Simulation summary

formula & case & functional & remark & result \\
\hline
otherwise Cl-passivated Si(001)-2×1 surface with rebonded SB steps & reaction Br* + H* → HBr(g) (recombinative desorption) at two neighbouring rebonded atoms at a step's foot (Si-Br and Si-H), slab model with a 4.73 nm² lateral cell & transition-state theory on HSE06-D3(BJ)//r2SCAN+rVV10 with a CCSD(T) cluster correction & r2SCAN+rVV10 missed its lab check on barriers; the products lie above the transition state; the saddle may be that of another motion & lg(k/s⁻¹) at 400 °C -8.2; lg(k/s⁻¹) at 600 °C -3.1; lg(k/s⁻¹) at 800 °C 0.1; lg(k/s⁻¹) at 1000 °C 2.3 \\
Si$_{0.5}$Ge$_{0.5}$(001)-(2×1) with H background coverage around the reaction site & reaction SiH2Cl2(g) → SiH2Cl* + Cl* (dissociative adsorption) at the two atoms of one dimer (bare Si and bare Si), slab model with a 2.46 nm² lateral cell & transition-state theory on rev-vdW-DF2//r2SCAN+rVV10 & r2SCAN+rVV10 missed its lab check on barriers; one random arrangement of the alloy & lg(k/s⁻¹), adsorbed state → TS, at 800 °C 11.0; lg(k/s⁻¹), adsorbed state → TS, at 1000 °C 11.1 \\
OH-terminated α-quartz SiO$_2$(0001) (9.7 geminal silanols/nm²) & etch step (*O)2Si(OH)2 + HF(g) + H2O(g) → (*O)2SiF(OH) + H2O(g) + H2O(g) (HF replacing OH, with H2O as the proton's relay), periodic surface cell, 1.44 nm² in area & transition-state theory on rev-vdW-DF2//r2SCAN+rVV10 & r2SCAN+rVV10 missed its lab check on barriers; the products lie above the transition state & log10 of the rate coefficient in s⁻¹ for crossing the activation barrier from the adsorbed state, 25 °C -2.3; log10 of the rate coefficient in s⁻¹ for crossing the activation barrier from the adsorbed state, 250 °C 3.3; log10 of the rate coefficient in s⁻¹ for crossing the activation barrier from the adsorbed state, 600 °C 6.2 \\